Computed values

Compound, Symmetry, Method, Remark, Result
RbTlIn2Cl4, P2/m, DFT-LDA, doubtful, direction-averaged hole mass m_h (harmonic mean) 0.418 m_e
As3 Mg1 O6 Rb1, "R3, #146", r²SCAN-L, -, direction-averaged hole mass m_h (harmonic mean) 2.226 m_e
As2 Ga4 In1 P3, "I-4m2, #119", r²SCAN, -, direction-averaged hole mass m_h (harmonic mean) 0.189 m_e
Co1 Cs2 Ni1 Pd1 S4, "C2/m, #12", r²SCAN, doubtful, direction-averaged hole mass m_h (harmonic mean) 3.884 m_e
Ca2 Mg1 S3, "P-3m1, #164", r²SCAN, -, direction-averaged hole mass m_h (harmonic mean) 0.556 m_e
Cd1 Pb2 S2 Se1, "P-3m1, #164", r²SCAN, -, direction-averaged hole mass m_h (harmonic mean) 0.479 m_e
Ga5Al3Sb8, Amm2, DFT-LDA, -, direction-averaged hole mass m_h (harmonic mean) 0.062 m_e
Mg1 Pb3 S2 Se2, "R-3m, #166", r²SCAN, -, direction-averaged hole mass m_h (harmonic mean) 0.214 m_e
Ca1 Cl4 Cs1 Rb1, "I4mm, #107", AM05, -, direction-averaged hole mass m_h (harmonic mean) 2.965 m_e
Sc1 Se3 Si1, "R-3, #148", mTASK, -, direction-averaged hole mass m_h (harmonic mean) 2.018 m_e
K2 Na2 S1 Se1, "P4mm, #99", AK13, doubtful, direction-averaged hole mass m_h (harmonic mean) 2.413 m_e
Al2 Se1 Si1, "I-42d, #122", DFT-LDA, -, direction-averaged hole mass m_h (harmonic mean) 0.553 m_e
As2 Ga7 P4 Sb1, "R3m, #160", AK13, -, direction-averaged hole mass m_h (harmonic mean) 0.255 m_e
Cd1 Hg1 Pb4 S4 Se2, "P1, #1", MS1, -, direction-averaged hole mass m_h (harmonic mean) 0.463 m_e
Y2AgAuS4, Pm, r²SCAN+D3(BJ), -, direction-averaged hole mass m_h (harmonic mean) 0.557 m_e
Ra2CdSeO6, Fm-3m, HSE, doubtful, direction-averaged hole mass m_h (harmonic mean) 2.182 m_e
Hg2 S4 Si1, "I-42m, #121", r²SCAN, -, direction-averaged hole mass m_h (harmonic mean) 0.716 m_e
As1 K1 Sr1, "F-43m, #216", DFT-LDA, -, direction-averaged hole mass m_h (harmonic mean) 1.157 m_e; Voigt–Reuss–Hill shear modulus 14.47 GPa; Young's modulus (Voigt–Reuss–Hill average) 37.34 GPa; stiffness matrix element C11 55.10 GPa; stiffness matrix element C12 16.91 GPa
Ga1 In1 N4 Y2, "R3m, #160", GGA-PBEsol, -, direction-averaged hole mass m_h (harmonic mean) 0.383 m_e; Voigt–Reuss–Hill shear modulus 34.69 GPa; Young's modulus (Voigt–Reuss–Hill average) 95.38 GPa; stiffness matrix element C11 193.4 GPa; stiffness matrix element C12 93.94 GPa
In3 P1 Se4 Zn1, "P1, #1", DFT-LDA, -, direction-averaged hole mass m_h (harmonic mean) 0.235 m_e
Ba1 Bi1 O6 Sb1, "P312, #149", MS-PBEl, doubtful, direction-averaged hole mass m_h (harmonic mean) 5.999 m_e
Ag2 Cs2 S4 Th1, "C2/m, #12", r²SCAN+D4, doubtful, direction-averaged hole mass m_h (harmonic mean) 1.036 m_e
Be1 Cd2 Mg1 Te4, "Pm, #6", DFT-LDA, -, direction-averaged hole mass m_h (harmonic mean) 0.260 m_e
Cd1 Ga2 O6 Si1, "R3, #146", r²SCAN, doubtful, direction-averaged hole mass m_h (harmonic mean) 2.010 m_e